Simulation summary

## BiScO₂S (#99)
DFT (PBEsol) results
elastic constant C13: 72.78 GPa
elastic constant C33: 121.1 GPa
elastic constant C44: 9.89 GPa
Poisson's ratio (Hill average): 0.375

## TlCdRhCl₆ (#149)
HISS+SOC results
elastic constant C13: 13.51 GPa
elastic constant C33: 21.40 GPa
elastic constant C44: 7.45 GPa
Poisson's ratio (Hill average): 0.328
longitudinal speed of sound in a polycrystal: 2.823 km/s
transverse speed of sound in a polycrystal: 1.429 km/s

## Sc4Ga3N7 (R-3m)
DFT (PBEsol) results
elastic constant C13: 96.25 GPa
elastic constant C33: 456.4 GPa
elastic constant C44: 119.2 GPa
Poisson's ratio (Hill average): 0.238
longitudinal speed of sound in a polycrystal: 8.485 km/s
transverse speed of sound in a polycrystal: 4.975 km/s

## MgYSn₂ (#123)
DFT (PBEsol) results
elastic constant C13: 44.14 GPa
elastic constant C33: 110.7 GPa
elastic constant C44: 29.33 GPa
Poisson's ratio (Hill average): 0.312
longitudinal speed of sound in a polycrystal: 3.983 km/s
transverse speed of sound in a polycrystal: 2.083 km/s

## AgGa (#187)
DFT (PBEsol) results
elastic constant C13: 70.88 GPa
elastic constant C33: 164.9 GPa
elastic constant C44: 21.97 GPa
Poisson's ratio (Hill average): 0.378
longitudinal speed of sound in a polycrystal: 3.798 km/s
transverse speed of sound in a polycrystal: 1.681 km/s

## ScMn₂Si₂ (#139)
DFT (PBEsol) results
elastic constant C13: 107.3 GPa
elastic constant C33: 272.0 GPa
elastic constant C44: 89.58 GPa
largest spin moment on one atom: 1.685 μB
Poisson's ratio (Hill average): 0.345

## Hf₂AlN (#166)
hybrid DFT (HSE06) results
elastic constant C13: 103.6 GPa
elastic constant C33: 261.8 GPa
elastic constant C44: 96.45 GPa
Poisson's ratio (Hill average): 0.244
longitudinal speed of sound in a polycrystal: 5.274 km/s
transverse speed of sound in a polycrystal: 3.070 km/s

## La₂PtSe (#166)
rev-vdW-DF2 results
elastic constant C13: 52.70 GPa
elastic constant C33: 115.0 GPa
elastic constant C44: 27.89 GPa
Poisson's ratio (Hill average): 0.320
longitudinal speed of sound in a polycrystal: 3.643 km/s
transverse speed of sound in a polycrystal: 1.874 km/s

## CrRh4 (I4/m)
DFT (PBEsol) results
elastic constant C13: 187.8 GPa
elastic constant C33: 391.4 GPa
elastic constant C44: 205.4 GPa
largest spin moment on one atom: 1.546 μB
Poisson's ratio (Hill average): 0.245
longitudinal speed of sound in a polycrystal: 6.362 km/s

## CaAl₂C₂ (#164)
DFT (PBEsol) results
elastic constant C13: 50.06 GPa
elastic constant C33: 244.9 GPa
elastic constant C44: 108.8 GPa
Poisson's ratio (Hill average): 0.167
longitudinal speed of sound in a polycrystal: 9.596 km/s
transverse speed of sound in a polycrystal: 6.070 km/s

## HfLi2 (P6/mmm)
DFT (PBEsol) results
elastic constant C13: 18.97 GPa
elastic constant C33: 131.3 GPa
elastic constant C44: 24.17 GPa
Drude plasma energy (mean over directions): 4.092 eV
Drude plasma energy (in the basal plane): 3.575 eV
Drude plasma energy (along c): 4.967 eV

## SmLa₂O₄Br (#123)
DFT (PBEsol) results
elastic constant C13: 23.35 GPa
elastic constant C33: 70.96 GPa
elastic constant C44: 6.34 GPa
largest spin moment on one atom: 4.983 μB
Poisson's ratio (Hill average): 0.325